Simulation summary

Task: estimate the r²SCAN+rVV10 result for the (100) face of RuRhNi2 (I-4m2) (7.2 Å thick layer).
Answer: density of states within about 0.2 eV of the Fermi level 1.667 states/eV per atom

Q: What does optB88-vdW give for the (110) surface of Y8C4Bi (C2/m) (3.5 Å film)?
A: The density of states within about 0.2 eV of the Fermi level is 0.821 states/eV per atom.

Q: What does hybrid DFT (HSE06) give for the (100) face of Ti5WZn2 (I4/mmm) (9.0 Å thick layer)?
A: The density of states within about 0.2 eV of the Fermi level is 0.877 states/eV per atom.

Task: estimate the DFT (r2SCAN) result for a thin (0001)-oriented layer of Ti6Bi2N (approximately 14 Å thick, indexed in the ordered unit cell, with As on the outermost Bi sites) (remark: doubtful: the cells may be in different spin or electronic states, so their differences needn't come from the stated change).
Answer: density of states within about 0.2 eV of the Fermi level 0.865 states/eV per atom

Task: estimate the optPBE-vdW result for a sheet of PdTa2Te6 (C2/m) (1 layer).
Answer: density of states within about 0.2 eV of the Fermi level 0.270 states/eV per atom

Task: estimate the SG4 result for the (001) face of NbNiSi (Pnma) (3.5 Å thick layer).
Answer: density of states within about 0.2 eV of the Fermi level 0.810 states/eV per atom

Task: estimate the DFT-PBEsol result for the (101) face of Nb5VW4 (P4/mmm) (9.4 Å thick layer).
Answer: density of states within about 0.2 eV of the Fermi level 0.975 states/eV per atom

Q: What does DFT (LDA) give for the (10-10) face of Sc3CoAl3Sn2 (P-62m) (18.0 Å thick layer)?
A: The density of states within about 0.2 eV of the Fermi level is 0.432 states/eV per atom.

Task: estimate the DFT-PBEsol result for the (110) surface of RhAu2Zn3 (P4/mmm) (6.4 Å film) (remark: doubtful).
Answer: density of states within about 0.2 eV of the Fermi level 0.317 states/eV per atom

Task: estimate the vdW-DF2 result for the (100) face of Ba2Cu3Se2O2 (I4/mmm) (6.0 Å thick layer) (remark: doubtful).
Answer: density of states within about 0.2 eV of the Fermi level 0.284 states/eV per atom

Task: estimate the r²SCAN+D3(BJ)-ATM result for the (11-20) face of Y2CuAl3 (P3m1) (4.4 Å thick layer).
Answer: density of states within about 0.2 eV of the Fermi level 0.782 states/eV per atom

Q: What does DFT (r2SCAN) give for the (100) face of Nb2CuSi2 (Immm) (3.7 Å thick layer)?
A: The density of states within about 0.2 eV of the Fermi level is 0.947 states/eV per atom.